{"formula": "amorphous InGaZnO4 of low density (5.24 g/cm³)", "case": "O atom (bonded to 1 In, 1 Ga and 2 Zn at 1.85 to 2.11 Å), defect-free, quenched sample 1", "xc": "LAK on r2SCAN geometries", "remark": "such values missed their lab check; a learned potential made the glass", "oxygen-17 quadrupolar coupling C_Q [MHz]": 2.90}